Calculated properties

Calculations on MnCo$_4$Ga$_3$ in No. 229 with PBE yield a net magnetization of 0.55 μB per atom.

Calculations on V$_3$Sb$_2$ in No. 12 with r²SCAN yield a net magnetization of 0.38 μB per atom.

With r²SCAN+U, we obtain for zinc-blende CoO a net magnetization of 0.00 μB per atom.

Calculations on LiC$_2$O$_4$(BF$_4$) in No. 8 with r²SCAN yield a net magnetization of 0.00 μB per atom.

With PBE, we obtain for Li$_5$Cu$_2$O$_4$(O$_2$)$_4$ in No. 10 a net magnetization of 0.26 μB per atom.

With r²SCAN+U, we obtain for NiFe2OF6 in C2/c a net magnetization of 0.00 μB per atom.

With r²SCAN, we obtain for Li8O(BO3)2 in C2/c a net magnetization of 0.00 μB per atom.

With vdW-DF3-opt2, we obtain for InSe in No. 12 a net magnetization of 0.00 μB per atom.

Calculations on La$_3$BeScS$_7$ in No. 173 with HSE06 yield a net magnetization of 0.00 μB per atom.

With r²SCAN, we obtain for Na2Gd2Ti3O10 in I4/mmm a net magnetization of 0.00 μB per atom.

With HSE06, we obtain for LiAuF$_4$ in No. 15 a net magnetization of 0.00 μB per atom.

Calculations on BiMn$_3$Cr$_4$O$_{12}$ in No. 204 with r²SCAN+U (remark: the magnetic order is undecided) yield a net magnetization of 1.20 μB per atom.

Calculations on GdGa4 in Imma with r²SCAN yield a net magnetization of 0.00 μB per atom.

With r²SCAN, we obtain for Sc2Cu3Si in P63/mmc a net magnetization of 0.00 μB per atom.

Calculations on Ag$_3$VTe$_4$ in No. 215 with r²SCAN yield a net magnetization of 0.00 μB per atom.

Calculations on Tl₂ThF₆ in P-62m with optB86b-vdW yield a net magnetization of 0.00 μB per atom.

Calculations on ZnTa$_2$O$_6$ in No. 162 with r²SCAN yield a net magnetization of 0.00 μB per atom.

With r²SCAN, we obtain for Fe$_3$NiAs$_2$ in No. 99 a net magnetization of 0.00 μB per atom.

With r²SCAN, we obtain for YNiPt$_2$ in No. 194 a net magnetization of 0.24 μB per atom.

Calculations on MgIr$_2$O$_6$ in No. 136 with r²SCAN yield a net magnetization of 0.00 μB per atom.

With r²SCAN, we obtain for Ba$_3$BiCrO$_3$ in No. 176 a net magnetization of 0.00 μB per atom.

Calculations on NaTl$_2$MoF$_6$ in No. 225 with r²SCANh yield a net magnetization of 0.30 μB per atom.

With HSE06, we obtain for TlCaBiF6 in P-6 a net magnetization of 0.00 μB per atom.

With r²SCAN+rVV10, we obtain for SrFeSiO$_4$ in No. 82 a net magnetization of 0.00 μB per atom.